{"compound": "an isolated pair of neutral K and Xe atoms", "system": "lowest electronic state found, relative to the separate atoms", "method": "scalar-relativistic ωB97M-V", "remark": "not checked against measurements", "interaction energy ΔE_int at 1.2 Å [eV]": 98.47, "interaction energy ΔE_int at 1.3 Å [eV]": 70.67, "interaction energy ΔE_int at 1.4 Å [eV]": 52.10, "interaction energy ΔE_int at 1.5 Å [eV]": 38.53, "interaction energy ΔE_int at 1.6 Å [eV]": 28.80, "interaction energy ΔE_int at 1.8 Å [eV]": 16.13}
{"compound": "the aqueous cleavage of the Ge-N bond of Ge(OH)3-NH2 (a cluster model of the oxidised surface of a nitride of Ge) by F⁻", "system": "3 further explicit waters, etchant at 1 mol/L, associative path", "method": "r2SCAN-D4/SMD//B3LYP-D4", "remark": "this method missed its lab check", "relative Gibbs energy of intermediate 3 (adduct, 25 °C, separated reactants = 0) [kJ mol⁻¹]": 7.4, "TS4 Gibbs energy ΔG referenced to the separate reactants at 25 °C (Ge–N bond rupture) [kJ mol⁻¹]": 23.8, "ΔG of the product complex vs. separated reactants (25 °C) [kJ mol⁻¹]": -21.0}
{"compound": "amorphous SiO2 bearing 4.1 OH groups per square nanometer", "system": "C atom (in a molecule with no bond to the surface; bonded to 2 H, C and Ru) of intact adsorbed RuCpEt(CO)2, adsorbed at an areal density of 0.69/nm²", "method": "r2SCAN+rVV10", "remark": "one small patch, and a learned potential made the glass; the surface is metastable, as it has a lower form", "C-H bond distance [Å]": 1.09, "interatomic distance between bonded C atoms [Å]": 1.52, "C-Ru bond distance [Å]": 2.16, "vertical offset Δz from the highest non-H atom of the pre-adsorption surface [Å]": 0.3}
{"compound": "Na2Tl", "space_group": "C2221", "system": "r2SCAN structure, axes a < c < b", "method": "LAK", "product of bulk resistivity and electron mean free path for current along a, with constant mean free path [×10⁻¹⁶ Ω m²]": 122, "b-axis ρ₀λ figure of merit in the constant-mean-free-path approximation [×10⁻¹⁶ Ω m²]": 133, "ρ₀λ product along c (constant mean free path approximation) [×10⁻¹⁶ Ω m²]": 116, "ρ·λ (constant-MFP model, with ρ taken as 3/Tr σ) [×10⁻¹⁶ Ω m²]": 123}